First-principles data

With r2SCAN meta-GGA, we obtain for LaIrGe (P63/mmc) a formation energy per atom of -0.9 eV per atom.
With r2SCAN meta-GGA, we obtain for SrSeO4 (I41/amd, No. 141) a m* of holes parallel to the (001) plane of 4.0 m_0 and a hole effective mass along the c axis of 6.9 m_0.